Formula; Symmetry; Theory; Result
LaSc2MgCu4; No. 166; r²SCAN; "CIE 1976 lightness 79; colour parameter a* -2; CIE 1976 b* coordinate 9; C* 9"
RbBiCu2Cl6; No. 148; r²SCAN+rVV10; calculated direct band gap with SOC 1.46 eV
Ti6Ni16Ge7; No. 225; r²SCAN; "real part of the dielectric constant at a wavelength of 633 nm -2.6; absorptive part ε2 of the complex permittivity for 633 nm light 23"
AuHfN; R-3m; r²SCAN; "CIE 1976 lightness 79; colour parameter a* -8; CIE 1976 b* coordinate 15; C* 17"